Computed values

| Compound | Case | Functional | Mean bond length ⟨r⟩ of the stretching bonds [angstrom] | Bond-projected interatomic force constant in Cartesian coordinates [eV/Å²] |
|---|---|---|---|---|
| α-cristobalite SiO2(101) surface with 4.9 single silanol groups per nm² | band of the O-H stretch of OH bonded to Hf (the 3rd highest in wavenumber of 3 such; one mode per cell) at the reacting site before the step Hf-O-H* + GaMe3 → Hf-O-GaMe2* + CH4 (earlier: HfCl4 binds at O-H and loses Cl as HCl, then H2O replaces the grafted group's Cl with OH, releasing HCl (three times)), 1.6 nm² surface cell | r²SCAN+rVV10 | 0.962 | 49.6 |